First-principles data

* Cu5AgZnO8 in Immm, no. 71: PBEsol density of states within about 0.4 eV of the Fermi energy 0.475 states/eV per atom
* Hf2Ge in I4/mcm, no. 140: rev-vdW-DF2 density of states within about 0.4 eV of the Fermi energy 0.409 states/eV per atom
* ZrTiNbSb in I4/mmm, no. 139: WC density of states within about 0.4 eV of the Fermi energy 0.783 states/eV per atom
* TiNb4C4 in I4/m, no. 87, B-on-C substitution, 1 of 16 replaced: vdW-DF3-opt1 density of states within about 0.4 eV of the Fermi energy 0.422 states/eV per atom
* CaHfCu4Al2 in P-6m2, neutral Hf vacancy, 32-atom cell: r²SCAN+SOC density of states within about 0.4 eV of the Fermi energy 0.415 states/eV per atom
* Ti8Ga4CN3 in P-3m1, no. 164, Al-on-Ga substitution (site 1 of 2), x_Al = 8.33%: LDA density of states within about 0.4 eV of the Fermi energy 0.431 states/eV per atom
* Nb5SiAs2 in C2/c: SOGGA density of states within about 0.4 eV of the Fermi energy 0.559 states/eV per atom
* Rh3Cu in I4/mmm, no. 139, Ag-on-Cu substitution, x_Ag = 10%: vdW-DF3-opt2 density of states within about 0.4 eV of the Fermi energy 1.490 states/eV per atom
* Y2FeCo3Si4 in P-4m2, no. 115: r2SCAN density of states within about 0.4 eV of the Fermi energy 0.516 states/eV per atom
* La2Ir2Ni in C2/m, no. 12, Co-on-Ir substitution, 1 of 12 replaced: HSE06 density of states within about 0.4 eV of the Fermi energy 0.419 states/eV per atom
* Np2Pd2In in P4/mbm, no. 127, Cd-on-In substitution, 1 of 6 replaced: PBEsol (remark: not the ground state) density of states within about 0.4 eV of the Fermi energy 2.910 states/eV per atom, spin polarization P close to the Fermi level 78.03 %, total magnetic moment per cell 46.81 μ_B, maximum local spin moment 3.429 μ_B
* YRu2AsP in Fmm2, no. 42: mBEEF density of states within about 0.4 eV of the Fermi energy 0.340 states/eV per atom
* MnCr3Co4Ge4 in C2/m, no. 12: r2SCAN density of states within about 0.4 eV of the Fermi energy 0.556 states/eV per atom, spin polarization P close to the Fermi level 20.81 %, maximum local spin moment 3.569 μ_B, ΔH_mix relative to MnCoGe (P63/mmc) and CrCoGe (P63/mmc) 1.058 meV/atom
* Sr2Co2O5 in Cm, no. 8, Rh-on-Co substitution (site 1 of 2), 1 of 8 replaced: PBEsol density of states within about 0.4 eV of the Fermi energy 0.586 states/eV per atom, spin polarization P close to the Fermi level -49.03 %, total magnetic moment per cell 15.76 μ_B, maximum local spin moment 2.330 μ_B
* TiCuAl5 in R3m, no. 160: r2SCAN density of states within about 0.4 eV of the Fermi energy 0.554 states/eV per atom
* HfWTi3C5 in R3m, no. 160, neutral missing Ti atom (site 3 of 3), 40-site supercell: r²SCAN+SOC density of states within about 0.4 eV of the Fermi energy 0.302 states/eV per atom
* PtSn4 in Ccce: LAK (remark: doubtful) density of states within about 0.4 eV of the Fermi energy 0.317 states/eV per atom
* Co2CuAl2 in I4/mmm, neutral Co-on-Al antisite, 25-atom cell: PBEsol density of states within about 0.4 eV of the Fermi energy 0.814 states/eV per atom, spin polarization P close to the Fermi level -53.46 %, total magnetic moment per cell 13.6 μ_B, maximum local spin moment 1.376 μ_B
* Ti2ZnN MAX phase: LDA density of states within about 0.4 eV of the Fermi energy 0.567 states/eV per atom
* Zr4BTe4 in C2/m, no. 12, P-on-Te substitution (4-fold site), 1 of 12 replaced: LDA density of states within about 0.4 eV of the Fermi energy 0.397 states/eV per atom
* LaNi4Zn8 in C2/m, Mg substituting for Zn (10-fold site), 1 in 16: vdW-DF2 density of states within about 0.4 eV of the Fermi energy 0.558 states/eV per atom
* CoPt3 in Pmmm, Ni substituting for Co, 1 in 8: SOGGA density of states within about 0.4 eV of the Fermi energy 1.301 states/eV per atom, spin polarization P close to the Fermi level -23.69 %, total magnetic moment per cell 21.61 μ_B, maximum local spin moment 1.979 μ_B
* Sc3Ni8In in R3m, no. 160: HSE06 density of states within about 0.4 eV of the Fermi energy 0.541 states/eV per atom
* Hf2Zr3TiN6 in C2/m, no. 12: SOGGA density of states within about 0.4 eV of the Fermi energy 0.369 states/eV per atom